First-principles data

r2SCAN on HSE06 geometries predicts that the (N_O + Ga_In) complex in bixbyite indium(III) oxide [Ia-3, no. 206] (charge +2, spin 1/2, on the In site with 6 O at a mean 2.19 Å, about C1 symmetry, nucleus: In with 5 O at 2.16 to 2.18 Å and 1 N at 2.54 Å, 2.54 Å from the atom with the most spin) (remark: the isotropic part lacks core polarization) has an isotropic part of the ¹¹⁵In hyperfine interaction of -76.0 MHz and a b(¹¹⁵In) (A∥ = a + 2b) of -1.78 MHz.